Simulation summary

DFT (r2SCAN) predicts that tetragonal SrY<sub>2</sub>In<sub>3</sub> [P4/mmm, #123] has an average volume of strontium atoms by Bader partitioning of 21.4 Å3, an average volume of yttrium atoms by Bader partitioning of 18.7 Å3 and an average volume of indium atoms by Bader partitioning of 37.6 Å3. DFT (r2SCAN) predicts that hexagonal Mg<sub>3</sub>AuGa<sub>3</sub>Ge<sub>2</sub> [P-62m, #189] has an average volume of magnesium atoms by Bader partitioning of 6.6 Å3, an average volume of gold atoms by Bader partitioning of 28.1 Å3, an average volume of gallium atoms by Bader partitioning of 18.2 Å3 and an average volume of germanium atoms by Bader partitioning of 30.8 Å3. DFT (r2SCAN) predicts that trigonal LiBaPd<sub>2</sub>Ge<sub>2</sub> [P-3m1, #164] has an average volume of lithium atoms by Bader partitioning of 3.3 Å3, an average volume of barium atoms by Bader partitioning of 28.4 Å3, an average volume of palladium atoms by Bader partitioning of 23.4 Å3 and an average volume of germanium atoms by Bader partitioning of 22.9 Å3. r²SCAN+rVV10 predicts that monoclinic Tl<sub>2</sub>CaPaTe<sub>4</sub> [P2/m, #10] has an average volume of thallium atoms by Bader partitioning of 32.3 Å3, an average volume of calcium atoms by Bader partitioning of 14.8 Å3, an average volume of protactinium atoms by Bader partitioning of 23.6 Å3 and an average volume of tellurium atoms by Bader partitioning of 44.3 Å3. DFT (r2SCAN) gives rhombohedral In<sub>5</sub>Bi [R32, #155] an average volume of indium atoms by Bader partitioning of 26.8 Å3 and an average volume of bismuth atoms by Bader partitioning of 32.6 Å3. DFT (r2SCAN) gives rhombohedral Ca<sub>3</sub>Y<sub>3</sub>MnS<sub>8</sub> [R-3m, #166] an average volume of calcium atoms by Bader partitioning of 13.2 Å3, an average volume of yttrium atoms by Bader partitioning of 14.7 Å3, an average volume of manganese atoms by Bader partitioning of 12.0 Å3 and an average volume of sulfur atoms by Bader partitioning of 31.0 Å3. DFT (r2SCAN) predicts that hexagonal ErAgSn [P6<sub>3</sub>mc, #186] has an average volume of erbium atoms by Bader partitioning of 17.4 Å3, an average volume of silver atoms by Bader partitioning of 23.4 Å3 and an average volume of tin atoms by Bader partitioning of 28.8 Å3. DFT (r2SCAN) predicts that monoclinic Ba<sub>3</sub>Ca [P2/m, #10] has an average volume of barium atoms by Bader partitioning of 56.6 Å3 and an average volume of calcium atoms by Bader partitioning of 65.9 Å3. DFT (r2SCAN) gives orthorhombic EuGe<sub>2</sub> [Cmmm, #65] an average volume of europium atoms by Bader partitioning of 20.8 Å3 and an average volume of germanium atoms by Bader partitioning of 25.0 Å3. r²SCAN+U predicts that trigonal Cs<sub>3</sub>Li<sub>2</sub>NpBr<sub>9</sub> [P-3m1, #164] has an average volume of cesium atoms by Bader partitioning of 40.7 Å3, an average volume of lithium atoms by Bader partitioning of 4.1 Å3, an average volume of neptunium atoms by Bader partitioning of 19.3 Å3 and an average volume of bromine atoms by Bader partitioning of 41.7 Å3. r²SCAN+rVV10 gives monoclinic SiS<sub>2</sub> [P2<sub>1</sub>/c, #14] an average volume of silicon atoms by Bader partitioning of 5.6 Å3 and an average volume of sulfur atoms by Bader partitioning of 33.0 Å3. DFT (r2SCAN) predicts that MgZn(TeO3)2 [C2/c] has an average volume of magnesium atoms by Bader partitioning of 5.2 Å3, an average volume of zinc atoms by Bader partitioning of 10.9 Å3, an average volume of tellurium atoms by Bader partitioning of 17.8 Å3 and an average volume of oxygen atoms by Bader partitioning of 15.3 Å3. r²SCAN+rVV10 predicts that monoclinic K<sub>2</sub>YPaS<sub>4</sub> [P2/m, #10] has an average volume of potassium atoms by Bader partitioning of 20.5 Å3, an average volume of yttrium atoms by Bader partitioning of 14.8 Å3, an average volume of protactinium atoms by Bader partitioning of 21.6 Å3 and an average volume of sulfur atoms by Bader partitioning of 32.1 Å3. DFT (r2SCAN) gives cubic ZrGa<sub>3</sub> [Pm-3m, #221] an average volume of zirconium atoms by Bader partitioning of 14.9 Å3 and an average volume of gallium atoms by Bader partitioning of 17.9 Å3. DFT (r2SCAN) gives tetragonal Cu<sub>3</sub>Ag<sub>4</sub> [I4/mmm, #139] an average volume of copper atoms by Bader partitioning of 12.3 Å3 and an average volume of silver atoms by Bader partitioning of 16.7 Å3. r²SCAN+rVV10 predicts that rhombohedral Ru(CO)<sub>3</sub>(BF<sub>4</sub>)<sub>2</sub>·3H<sub>2</sub>O [R-3, #148] has an average volume of ruthenium atoms by Bader partitioning of 12.3 Å3, an average volume of hydrogen atoms by Bader partitioning of 1.6 Å3, an average volume of boron atoms by Bader partitioning of 1.0 Å3, an average volume of carbon atoms by Bader partitioning of 8.6 Å3, an average volume of oxygen atoms by Bader partitioning of 16.6 Å3 and an average volume of fluorine atoms by Bader partitioning of 14.6 Å3. DFT (r2SCAN) predicts that CsBC3BrF9 [P213] has an average volume of cesium atoms by Bader partitioning of 37.1 Å3, an average volume of boron atoms by Bader partitioning of 2.5 Å3, an average volume of carbon atoms by Bader partitioning of 4.9 Å3, an average volume of bromine atoms by Bader partitioning of 36.5 Å3 and an average volume of fluorine atoms by Bader partitioning of 15.5 Å3. DFT (r2SCAN) predicts that tetragonal Hf<sub>4</sub>GaSb [P4/mcc, #124] has an average volume of hafnium atoms by Bader partitioning of 19.2 Å3, an average volume of gallium atoms by Bader partitioning of 21.6 Å3 and an average volume of antimony atoms by Bader partitioning of 26.1 Å3. DFT (r2SCAN) predicts that orthorhombic CsCmMo<sub>2</sub>O<sub>8</sub> [Pccm, #49] has an average volume of cesium atoms by Bader partitioning of 37.1 Å3, a mean Bader volume per curium atom of 16.4 Å3, an average volume of molybdenum atoms by Bader partitioning of 10.2 Å3 and an average volume of oxygen atoms by Bader partitioning of 15.9 Å3. r²SCAN+U+rVV10 predicts that monoclinic Rb<sub>2</sub>Mo<sub>2</sub>O<sub>5</sub>(C<sub>2</sub>O<sub>4</sub>)<sub>2</sub>·2H<sub>2</sub>O [P2<sub>1</sub>/c, #14] has an average volume of rubidium atoms by Bader partitioning of 24.9 Å3, an average volume of molybdenum atoms by Bader partitioning of 9.2 Å3, an average volume of hydrogen atoms by Bader partitioning of 1.7 Å3, an average volume of carbon atoms by Bader partitioning of 5.4 Å3 and an average volume of oxygen atoms by Bader partitioning of 16.9 Å3. DFT (r2SCAN) predicts that monoclinic Ca<sub>3</sub>Mg<sub>7</sub>Sn<sub>4</sub> [C2/m, #12] has an average volume of calcium atoms by Bader partitioning of 16.3 Å3, an average volume of magnesium atoms by Bader partitioning of 12.3 Å3 and an average volume of tin atoms by Bader partitioning of 56.5 Å3. r²SCAN+rVV10 gives K3Po2S [P-62m] an average volume of potassium atoms by Bader partitioning of 24.0 Å3, an average volume of polonium atoms by Bader partitioning of 59.3 Å3 and an average volume of sulfur atoms by Bader partitioning of 39.8 Å3. DFT (r2SCAN) predicts that Mg6Pt5Cu [P2/m] has an average volume of magnesium atoms by Bader partitioning of 5.2 Å3, an average volume of platinum atoms by Bader partitioning of 27.1 Å3 and an average volume of copper atoms by Bader partitioning of 18.3 Å3. r²SCAN+rVV10 gives monoclinic Ba<sub>3</sub>LaY<sub>2</sub>Te<sub>6</sub> [C2/m, #12] an average volume of barium atoms by Bader partitioning of 29.2 Å3, an average volume of lanthanum atoms by Bader partitioning of 24.9 Å3, an average volume of yttrium atoms by Bader partitioning of 17.8 Å3 and an average volume of tellurium atoms by Bader partitioning of 46.8 Å3. DFT (r2SCAN) predicts that cubic Zr<sub>3</sub>InB [Pm-3m, #221] has an average volume of zirconium atoms by Bader partitioning of 16.7 Å3, an average volume of indium atoms by Bader partitioning of 33.6 Å3 and an average volume of boron atoms by Bader partitioning of 17.2 Å3. DFT (r2SCAN) gives monoclinic CuSc<sub>5</sub>S<sub>4</sub> [C2/m, #12] an average volume of copper atoms by Bader partitioning of 25.6 Å3, an average volume of scandium atoms by Bader partitioning of 10.9 Å3 and an average volume of sulfur atoms by Bader partitioning of 24.7 Å3. DFT (r2SCAN) gives monoclinic Nb<sub>2</sub>MnSi<sub>2</sub> [C2/m, #12] an average volume of niobium atoms by Bader partitioning of 14.9 Å3, an average volume of manganese atoms by Bader partitioning of 11.9 Å3 and an average volume of silicon atoms by Bader partitioning of 15.9 Å3. r²SCAN+rVV10 predicts that orthorhombic (NH<sub>4</sub>)<sub>2</sub>Mg<sub>3</sub>(SO<sub>4</sub>)<sub>3</sub>(OH)<sub>2</sub>·2H<sub>2</sub>O [Cmc2<sub>1</sub>, #36] has an average volume of nitrogen atoms by Bader partitioning of 14.2 Å3, an average volume of hydrogen atoms by Bader partitioning of 2.3 Å3, an average volume of magnesium atoms by Bader partitioning of 4.7 Å3, an average volume of sulfur atoms by Bader partitioning of 3.3 Å3 and an average volume of oxygen atoms by Bader partitioning of 15.2 Å3. DFT (r2SCAN) predicts that monoclinic La<sub>8</sub>ZnSi<sub>2</sub> [C2/m, #12] has an average volume of lanthanum atoms by Bader partitioning of 29.1 Å3, an average volume of zinc atoms by Bader partitioning of 31.5 Å3 and an average volume of silicon atoms by Bader partitioning of 32.5 Å3. DFT (r2SCAN) predicts that NbVFe [Imma] has an average volume of niobium atoms by Bader partitioning of 15.9 Å3, an average volume of vanadium atoms by Bader partitioning of 12.1 Å3 and an average volume of iron atoms by Bader partitioning of 14.7 Å3. r²SCAN+rVV10 predicts that HgZr4S8 [R-3m] has an average volume of mercury atoms by Bader partitioning of 38.5 Å3, an average volume of zirconium atoms by Bader partitioning of 12.3 Å3 and an average volume of sulfur atoms by Bader partitioning of 29.6 Å3. DFT (r2SCAN) gives orthorhombic V<sub>12</sub>AuSi<sub>3</sub> [Pmmm, #47] an average volume of vanadium atoms by Bader partitioning of 11.3 Å3, an average volume of gold atoms by Bader partitioning of 21.7 Å3 and an average volume of silicon atoms by Bader partitioning of 17.9 Å3.